Formula, Symmetry, System, Functional, Remark, Result
atomic H coadsorbed with acetylacetonate on Ru(0001) (acac preadsorbed at 1.9 per nm²), -, "1.59 nm² cell, acac: acetylacetonate", optB88-vdW//rev-vdW-DF2, the same calculation in rev-vdW-DF2 missed its lab check on clean surfaces, formation energy relative to H₂(g) -0.53 eV
Cu(111) (clean surface), -, "C atom (in C3H7Cl2Si; bonded to 2 H and 2 C) of reacted Si(nPr)Cl3 (split into C3H7Cl2Si (on Cu) and Cl (on Cu)), coverage 1.14 per nm²", r²SCAN ΔSCF on r²SCAN+rVV10 geometries, "its lab check passed, but had no case like this; other products may be lower", "binding energy of the C 1s photoemission line (zero at the Fermi level, calibrated using one measured line) 284.32 eV"
gas-phase reaction Sr(NEt2)2 → Sr(NEt2) + NEt2, -, -, r²SCAN-D4//PBE0-D3(BJ), not checked against measurements, bond strength as the dissociation enthalpy at T = 298 K 245.4 kJ mol⁻¹
6-atom ruthenium cluster on the (110) surface of molybdenum, -, lowest heaped or upright form, r²SCAN+rVV10, -, "minimum Ru-Ru interatomic distance in the cluster 2.47 Å; distance to the nearest surface Mo atom 2.35 Å; Σq_Bader over the cluster atoms -2.10 e; net spin magnetisation of the cluster by Hirshfeld partitioning 2.1 Bohr magnetons; cluster–support adhesion energy, E_adh (gas-phase cluster fixed in the adsorbed geometry as reference, positive for binding) 20.51 eV"
gas-phase dissociative ionization e⁻ + Mo(CO)3(CNMe) → Mo(CO)2(CNMe) + CO⁺ + 2 e⁻, -, CNMe: methyl isocyanide, r²SCAN-D4//ωB97X-D3(BJ), not checked against measurements, "Eth (thermochemical, 0 K) 15.84 eV"
ordered Mg₀.₅Cd₀.₅Ag, "Fm3̄m, No. 225", "averaged over orientations, single crystal with fully diffuse surfaces", r²SCAN + a Boltzmann size-effect model, not checked against measurements; its bulk resistivity comes from a calculation that missed its lab check, "295 K resistivity of a square nanowire, 5 nm × 5 nm cross-section 22.6 μΩ cm; 295 K resistivity of a square nanowire, 10 nm × 10 nm cross-section 13.5 μΩ cm; 295 K resistivity of a square nanowire, 20 nm × 20 nm cross-section 8.88 μΩ cm; 295 K resistivity of a square nanowire, 50 nm × 50 nm cross-section 6.08 μΩ cm"
pseudomorphic Pt on bare TaC(100), -, -, rev-vdW-DF2, the same calculation in r2SCAN+rVV10 missed its lab check on wetting, "formation energy per atom of monolayer 1 relative to the unstrained bulk metal (negative = wetting) 0.44 eV; layer 2 addition energy per atom, relative to the equilibrium bulk metal 0.09 eV; layer 3 addition energy per atom, relative to the equilibrium bulk metal 0.17 eV; γ(1 ML/substrate) − γ(bare substrate), with μ_metal = E_bulk 0.71 J/m^2"
an O vacancy near the interface of amorphous Al2O3 on amorphous In3GaZn2O8, -, "0.4 Å into the amorphous Al2O3 from interface 2, at a site bonded to 2 Al + 2 Zn", r²SCAN, one site in one model; a lower structure may be missing; the same calculation in HSE06 missed its lab check, U_eff (q = +1) -2.03 eV